First-principles data

PBEsol run on MoSi2 (molybdenum disilicide) (I4/mmm), Sn atom occupying a Si lattice site (remark: not checked against measurements) finished: defect formation energy relative to the lowest-energy Sn site at the Mo-rich limit where a native defect becomes spontaneous = 0.00 eV, defect formation energy relative to the lowest-energy Sn site at the Si-rich limit where a native defect becomes spontaneous = 0.99 eV, ΔEf relative to the most stable Sn site (midpoint chemical potentials) = 0.00 eV